crystal; case; method; remark; 1σ(ΔE_centroid) for O K-edge absorption over 26 sites [eV]; 8-site average of the K-edge NEXAFS centroid shift for O bonded to 2 In and 2 Zn, with respect to the same atom in the defect-free cell [eV]; 3-site average of the K-edge NEXAFS centroid shift for O bonded to 1 In and 2 Zn, with respect to the same atom in the defect-free cell [eV]; 9-site average of the K-edge NEXAFS centroid shift for O bonded to 1 In and 3 Zn, with respect to the same atom in the defect-free cell [eV]
amorphous In-Zn-O with In:Zn = 1:2; O atom (of those within 4 Å) whose 1s level changes most at an O vacancy (charge 0); LAK with a full core hole on r²SCAN geometries; "such values missed their lab check; a learned potential made the glass; some sites may ionize in a larger cell; some sites aren't minima in HSE06; some sites include a lasting rearrangement of the glass"; 0.14; -0.02; 0.08; 0.00